Computed values

Compound  Theory  Remark  Longest N-H bond length in the adsorbate [Å]
Ti(HCl)(NH2)(ads) on TiN(100) with N/Ti termination  rev-vdW-DF2  some starts fell apart, so it may be short-lived  1.03
Ta(NH2)(HF)F adsorbed on N-terminated ε-TaN(10-11)  rev-vdW-DF2  -  1.03